Relaxed structures from a DFT study of a Si vacancy near the interface of Al2O3 on Si(001)

They can include metastable forms and reference structures, such as a clean host or a free molecule. Learned potentials proposed many of the starting structures, and made any amorphous part.

A periodic cell (Al108H8O186Si207, charge +2), relaxed in HSE06:
509
Lattice="10.8885 10.8885 0 -10.8885 10.8885 0 0.0498 0.3116 31.9149" pbc="T T T"
O -1.158 1.706 -0.002
O 1.414 4.236 0.105
O -6.882 7.117 0.14
O 4.011 7.108 0.141
O 1.419 15.142 0.108
Si 0.21 5.3 0.547
Si -5.809 5.946 0.546
Si 5.089 5.939 0.533
Si -4.89 10.437 0.506
Si 6 10.435 0.513
Si 0.209 16.196 0.55
Si -2.528 2.597 0.555
Si -2.521 13.488 0.552
Si -0.204 0.476 0.678
Si 2.539 3.192 0.724
Si -7.879 8.27 0.738
Si 3.015 8.263 0.737
Si -3.164 8.783 0.68
Si 7.734 8.784 0.674
Si -0.202 11.367 0.685
Si 2.542 14.107 0.746
Si 1.356 6.968 1.825
Si 6.786 6.992 1.848
Si -4.022 12.24 1.841
Si 1.362 17.864 1.831
Si -1.355 4.187 1.896
Si -4.115 6.999 1.867
Si -1.411 9.733 1.909
Si 9.492 9.732 1.903
Si 6.862 12.248 1.855
Si -1.346 15.073 1.895
Si 1.411 1.562 1.985
Si 4.094 4.354 1.984
Si -6.592 9.69 2.007
Si 4.295 9.688 2.009
Si 1.418 12.456 1.985
Si 4.086 15.279 2.026
Si -5.368 13.749 3.147
Si -2.711 5.614 3.185
Si 0.019 8.337 3.188
Si -8.054 11.06 3.242
Si 2.831 11.056 3.247
Si 5.5 13.749 3.166
Si -2.702 16.503 3.174
Si 0.024 19.224 3.193
Si -0.011 2.874 3.333
Si 2.705 5.676 3.317
Si -0.004 13.768 3.334
Si -5.371 8.298 3.402
Si 5.529 8.282 3.38
Si 8.197 11.043 3.367
Si -2.704 11.057 3.375
Si 2.688 16.606 3.367
Si -4.037 15.121 4.548
Si -4.059 4.244 4.558
Si 1.347 4.277 4.642
Si -1.354 6.983 4.569
Si -9.461 9.687 4.561
Si 1.411 9.687 4.56
Si -6.726 12.441 4.585
Si 4.143 12.443 4.605
Si -1.342 17.865 4.57
Si -1.342 1.545 4.704
Si 4.095 6.976 4.683
Si -4.034 9.662 4.735
Si 6.866 9.659 4.714
Si -1.325 12.41 4.695
Si 1.373 15.154 4.658
Si -6.8 7.039 4.751
Si 2.812 2.919 5.942
Si 5.49 5.577 5.947
Si -2.727 2.913 6
Si -5.419 5.588 5.973
Si 0.005 5.643 5.985
Si -2.656 8.308 6.032
Si 8.228 8.291 6.016
Si 2.737 8.352 5.989
Si -10.832 10.984 5.966
Si 0.068 11.027 5.971
Si -5.412 11.105 6.027
Si 5.471 11.06 5.994
Si -2.682 13.814 5.979
Si 2.759 13.775 5.976
Si 0.015 16.526 5.978
Si -8.153 8.458 6.101
Si 1.271 1.674 7.171
Si -1.362 4.282 7.329
Si 4.139 4.255 7.333
Si 6.835 6.933 7.34
Si -4.067 6.956 7.339
Si 1.39 6.983 7.346
Si -1.279 9.68 7.346
Si 4.101 9.697 7.348
Si -4.006 12.437 7.347
Si 1.408 12.396 7.336
Si 4.121 15.123 7.331
Si -1.322 15.154 7.349
Si 9.569 9.683 7.355
Si 6.822 12.42 7.359
Si 1.406 17.861 7.35
Si -6.788 9.862 7.498
Si 0.003 2.889 8.722
Si -2.704 5.617 8.736
Si 2.768 5.604 8.678
Si 0.051 8.335 8.72
Si 5.467 8.31 8.686
Si -5.421 8.355 8.726
Si -2.648 11.042 8.693
Si 2.745 11.036 8.717
Si 8.2 11.042 8.695
Si -5.437 13.736 8.67
Si 0.03 13.755 8.689
Si 5.46 13.78 8.71
Si -2.706 16.469 8.707
Si 2.77 16.479 8.693
Si 0.025 19.197 8.683
Si -6.813 12.228 9.853
Si 1.411 4.232 10.025
Si 6.846 9.665 10.04
Si 4.11 12.4 10.042
Si 1.401 15.113 10.033
Si -1.351 1.503 10.081
Si -4.051 4.23 10.069
Si -6.744 6.926 10.061
Si 4.126 6.942 10.066
Si -1.315 6.981 10.055
Si -3.985 9.656 10.051
Si 1.393 9.679 10.097
Si -1.313 12.394 10.087
Si -4.067 15.093 10.069
Si -1.352 17.853 10.08
Si 1.219 20.371 10.289
Si -5.391 11.032 11.312
Si -8.159 13.622 11.276
Si -2.725 2.863 11.447
Si 0.044 5.603 11.37
Si 2.754 8.29 11.421
Si 8.183 8.314 11.441
Si 5.508 11.064 11.368
Si -2.723 13.734 11.429
Si 2.738 13.734 11.396
Si -5.376 16.479 11.431
Si 0.037 16.487 11.367
Si -0.007 0.171 11.502
Si -5.351 5.607 11.453
Si -8.078 8.262 11.455
Si -2.657 8.308 11.458
Si 0.029 11.027 11.479
Si -6.743 14.989 12.622
Si -1.351 4.286 12.702
Si -6.692 9.69 12.687
Si 4.176 9.678 12.671
Si 4.157 15.062 12.693
Si -1.364 15.168 12.7
Si 1.379 6.921 12.776
Si -9.476 12.399 12.81
Si -4.086 12.364 12.803
Si 1.4 12.402 12.816
Si 6.817 12.37 12.833
Si 1.35 17.803 12.795
Si -3.981 6.958 12.857
Si -1.358 9.678 12.857
Si 9.491 9.653 12.864
Si -4.008 17.831 12.853
Si 2.81 5.462 13.961
Si 2.825 16.398 14.014
Si -0.054 2.934 14.051
Si -5.354 8.411 14.111
Si 5.511 8.406 14.1
Si -8.034 10.981 14.066
Si 2.856 10.984 14.061
Si -5.457 13.734 14.147
Si -0.059 13.822 14.052
Si -2.61 5.561 14.229
Si -0.006 8.263 14.168
Si 5.443 13.752 14.173
Si -2.621 16.447 14.22
Si -0.021 19.158 14.175
Si -2.756 11.025 14.254
Si 8.131 11.037 14.278
Si 4.143 6.919 15.223
Si -6.738 6.963 15.261
Si 1.438 4.17 15.354
Si -9.452 9.662 15.362
Si 1.447 9.656 15.359
Si 1.428 15.07 15.355
Si -1.397 1.646 15.51
Si -1.407 12.534 15.501
Si -4.065 15.065 15.51
Si 6.835 15.078 15.529
Si -6.794 12.356 15.556
Si 4.093 12.359 15.553
Si -1.289 6.931 15.678
Si -4.12 9.684 15.711
Si 6.753 9.674 15.709
Si -1.302 17.815 15.682
Si 0.45 0.588 16.402
Si 0.448 11.473 16.391
Si -5.191 5.897 16.643
Si 5.687 5.883 16.629
Si 2.675 8.101 16.595
Si -8.742 13.156 16.566
Si 2.142 13.159 16.557
Si 2.671 19.014 16.616
Si 0.513 5.786 16.754
Si 0.513 16.683 16.759
Si -2.909 8.099 17.021
Si -2.942 13.603 17.034
Si 7.952 13.61 17.043
Si -2.926 18.982 17.021
O 1.563 7 17.126
Si -5.294 11.316 17.094
Si 5.594 11.325 17.09
O 1.559 17.902 17.126
O -4.037 6.912 17.262
O -4.048 17.787 17.251
O -3.923 12.262 17.496
O 6.969 12.265 17.495
H 0.125 0.279 17.821
H 4.911 5.327 17.753
O -7.3 8.702 17.794
O 3.607 8.665 17.768
H 0.124 11.186 17.815
H 4.919 16.232 17.766
O 2.181 2.343 18.221
O 0.436 5.026 18.197
O 2.172 13.234 18.213
O 0.437 15.923 18.202
O 8.512 8.745 18.38
O -2.363 8.754 18.379
O -2.601 3.344 18.463
O -2.613 14.239 18.451
O -5.696 11.261 18.718
O 5.193 11.264 18.716
Al 1.057 3.62 19.255
O -9.402 10.029 19.274
O 1.497 10.028 19.268
Al -9.273 11.735 19.297
Al 1.614 11.736 19.291
Al 1.058 14.509 19.254
Al 3.738 8.252 19.44
Al -3.86 11.768 19.412
Al 7.029 11.769 19.412
Al -7.152 8.255 19.455
O 2.495 4.659 19.602
O -5.453 7.602 19.607
O 5.437 7.602 19.603
O -2.104 11.491 19.599
O 8.784 11.487 19.598
O 2.496 15.547 19.604
O 0.342 2.042 19.675
O 0.343 12.931 19.677
Al 1.163 6.039 19.76
O -5.485 15.589 19.818
O 5.403 15.59 19.821
Al 1.162 16.927 19.764
O -2.969 5.605 19.859
Al -2.238 9.625 19.927
Al 8.646 9.622 19.927
O -2.97 16.494 19.856
O 2.248 7.469 19.981
O 2.246 18.357 19.988
Al -3.245 3.769 20.148
Al -4.63 6.144 20.055
O -0.194 7.197 20.091
Al -3.249 14.657 20.141
Al -4.631 17.032 20.053
O -0.196 18.085 20.092
Al 0.862 8.777 20.348
O -3.979 10.153 20.294
O 6.907 10.154 20.294
O -4.307 13.183 20.302
O 6.584 13.183 20.304
Al -6.442 11.093 20.413
Al 4.444 11.094 20.408
Al 0.857 19.664 20.352
O -7.986 11.937 20.503
O 2.902 11.942 20.498
Al -1.055 1.588 20.627
Al 3.902 4.42 20.584
O 0.271 4.669 20.571
Al -1.055 12.479 20.629
Al 3.902 15.31 20.585
O 0.272 15.556 20.572
Al -1.763 6.622 20.704
O -6.598 9.398 20.685
O 4.287 9.398 20.672
Al -1.766 17.511 20.702
O -0.713 9.621 20.798
O -0.719 20.506 20.802
Al -4.858 8.71 20.966
Al 6.025 8.71 20.963
O -2.803 8.102 21.078
O -1.82 14.008 21.148
O -2.807 18.989 21.078
O -1.816 3.118 21.154
O -6.748 13.914 21.631
O 4.142 13.915 21.632
O -4.77 6.609 21.795
O 6.115 6.609 21.792
O -5.646 11.613 21.912
O 5.238 11.614 21.91
O -0.265 0.917 22.034
O 3.415 5.489 22.013
O -0.268 11.807 22.037
O -3.952 14.94 22.048
O 6.938 14.938 22.049
O 3.416 16.378 22.015
Al -0.442 4.429 22.148
O 1.382 9.194 22.105
Al -8.07 12.789 22.059
Al 2.821 12.788 22.058
Al -5.028 13.383 22.06
Al 5.859 13.382 22.061
Al -0.442 15.325 22.148
O 1.38 20.083 22.108
O -1.797 5.681 22.229
O -1.799 16.571 22.227
O 1.54 3.112 22.381
O 1.543 14.001 22.383
Al -0.239 10.024 22.513
Al -0.241 20.912 22.514
O -4.661 9.135 22.729
O 6.22 9.135 22.727
Al 4.663 6.461 22.757
Al 4.665 17.349 22.759
Al -2.677 8.439 22.884
Al 8.21 8.438 22.883
Al -4.212 10.927 22.909
Al 6.67 10.925 22.908
O -3.517 12.555 22.901
O 7.368 12.553 22.902
Al -2.556 3.113 22.964
Al 2.182 4.638 22.985
Al -2.556 14.005 22.959
Al 2.183 15.528 22.987
Al -3.655 5.568 23.099
O 0.727 5.598 23.052
Al -3.657 16.458 23.098
O 0.729 16.49 23.051
O -0.887 8.296 23.175
O -0.888 19.186 23.179
O -6.895 7.962 23.255
O 3.989 7.961 23.256
O -2.531 10.211 23.251
O 8.351 10.209 23.25
O -8.713 11.765 23.32
O 2.177 11.766 23.318
O -0.81 3.154 23.431
Al -8.454 8.76 23.405
Al 2.431 8.758 23.405
O -0.81 14.048 23.426
Al 0.433 1.789 23.506
Al 0.437 12.685 23.501
Al 0.023 6.986 23.943
Al 0.026 17.877 23.945
O -3.224 7.144 23.956
O -5.588 13.618 23.966
O 5.299 13.616 23.969
O 5.499 16.449 23.988
O -5.391 16.451 23.987
O -3.227 18.034 23.955
O -0.131 10.812 24.239
O -0.14 21.707 24.238
O -2.916 4.346 24.303
Al -5.9 9.173 24.274
Al 4.984 9.172 24.274
O -2.916 15.236 24.301
O 2.994 4.147 24.452
O -5.15 10.822 24.491
O 5.731 10.822 24.489
O 2.994 15.036 24.454
O 1.473 7.831 24.572
O 1.476 18.722 24.573
O -7.68 9.748 24.715
O 3.201 9.745 24.718
Al -6.125 15.089 24.708
Al 4.764 15.088 24.711
Al -1.743 10.47 24.836
Al 9.137 10.472 24.834
Al -8.728 11.321 25.075
Al 2.149 11.32 25.074
Al -5.794 12.308 25.085
Al 5.086 12.306 25.087
O 1.058 2.044 25.288
O 1.053 12.937 25.284
O -0.611 6.146 25.357
O -0.608 17.034 25.357
Al -2.004 5.065 25.587
Al -3.48 7.679 25.644
Al 7.407 7.679 25.643
O -5.168 8.291 25.645
O 5.719 8.293 25.645
Al -2.002 15.953 25.587
O -2.317 9.035 25.698
O 8.569 9.035 25.697
O -7.427 12.45 25.669
O 3.454 12.448 25.671
Al 2.346 3.127 25.845
Al 2.343 14.016 25.847
Al 2.013 8.439 26.192
O -2.335 11.472 26.192
O 8.547 11.473 26.191
Al 2.016 19.324 26.194
O -3.148 6.102 26.442
O -9.431 10.22 26.437
O 1.453 10.222 26.441
O -3.145 16.991 26.44
O -6.364 15.232 26.484
O 4.524 15.231 26.488
O 1.865 4.874 26.635
O -5.002 12.892 26.568
O 5.878 12.888 26.571
O 1.866 15.762 26.634
O -1.01 4.228 26.811
O 3.483 7.436 26.754
O -1.009 15.117 26.813
O 3.484 18.322 26.755
Al 0.285 5.752 26.923
Al 0.287 16.637 26.925
Al 3.433 5.705 27.061
Al 3.432 16.591 27.065
O 0.812 7.522 27.184
Al -3.523 12.25 27.188
Al 7.36 12.248 27.188
O 0.814 18.409 27.184
Al -5.68 8.116 27.421
Al 5.208 8.117 27.421
Al -2.646 9.757 27.353
Al 8.242 9.757 27.353
O -3.63 8.291 27.668
O 7.26 8.291 27.67
Al -10.462 10.868 27.736
Al 0.425 10.868 27.743
O -8.101 13.753 27.706
Al -6.132 13.755 27.686
O 2.784 13.751 27.712
Al 4.754 13.755 27.692
O -0.936 9.733 27.95
O -0.935 20.621 27.946
Al -1.213 2.986 27.99
Al -1.208 13.877 27.997
Al -3.259 6.594 28.166
O -3.819 10.884 28.232
O 7.071 10.883 28.235
O -2.914 13.533 28.178
O 7.969 13.534 28.174
Al -3.256 17.482 28.163
O -0.255 1.533 28.32
O -5.216 6.545 28.268
O 5.672 6.544 28.259
O -0.251 12.424 28.327
O -6.184 9.421 28.394
O 4.707 9.42 28.399
O -1.447 6.904 28.544
Al -0.236 8.143 28.479
O -1.443 17.792 28.543
Al -0.234 19.033 28.478
O 0.509 5.24 28.689
O 0.512 16.128 28.692
Al 1.918 4.21 28.75
O 3.343 5.274 28.832
O -6.432 12.244 28.796
O 4.457 12.243 28.803
Al 1.92 15.095 28.763
O 3.343 16.162 28.837
O -9.083 10.963 28.942
O 1.805 10.96 28.948
Al -8.16 12.442 28.946
Al 2.728 12.439 28.952
O -5.262 14.669 28.964
O 5.625 14.67 28.971
Al -5.416 10.75 29.13
Al 5.474 10.75 29.136
O -2.916 5.231 29.293
O -2.912 16.12 29.291
Al 5.019 5.402 29.413
Al 5.019 16.291 29.424
Al -3.578 14.53 29.531
Al 7.31 14.528 29.532
Al -1.068 5.42 29.62
Al -1.065 16.311 29.623
O -0.989 3.513 29.682
O -0.983 14.405 29.688
O 1.666 2.734 29.844
O 0.559 8.611 29.886
O 1.671 13.619 29.858
O 0.563 19.503 29.883
Al -0.001 2.1 30.145
Al 0 12.987 30.155
Al -9.491 9.969 30.379
Al 1.395 9.964 30.384
O -5.179 10.907 30.856
O 5.718 10.91 30.862
O -10.489 11.364 31.038
O 0.4 11.357 31.046
O -5.381 16.47 31.04
O 5.499 16.47 31.055
O -0.612 6.005 31.188
H -2.686 8.698 31.223
H 8.222 8.723 31.213
O -3.354 14.073 31.167
O 7.532 14.071 31.168
O -0.607 16.906 31.187
O -8.312 9.641 31.548
O 2.581 9.63 31.544
H -7.512 13.748 31.557
H 3.41 13.807 31.581
O -1.103 12.906 31.909
